DFT results

With r2SCAN on HSE06 geometries, we obtain for a nitrogen dopant on a carbon site paired with interstitial oxygen (N_C–O_i) in 4H-silicon carbide (polytype 4H, quasicubic (k) C lattice site, defect charge 0, total spin 1/2, point group ≈ Cs) (remark: this charge is never the stable one) a N↑ − N↓ summed over all C atoms of 0.27 electrons, a N↑ − N↓ summed over all N atoms of 0.06 electrons, a N↑ − N↓ summed over all O atoms of 0.01 electrons and a N↑ − N↓ summed over all Si atoms of 0.67 electrons.

Calculations on the reaction Al* + 3 Hdmae(g) → Al vacancy holding 3 H + Al(dmae)3(g) (dmae = 2-dimethylaminoethoxide) at a top Al atom (originally bonded to 3 O) on adsorbate-free α-Al2O3(0001) (surface unit cell of 1.37 nm²) with HSE06-D3(BJ)//r2SCAN+rVV10 (remark: r2SCAN+rVV10 missed its lab check on which materials etch) yield a ΔE_rxn per atom removed (overall reaction) of -1.85 eV.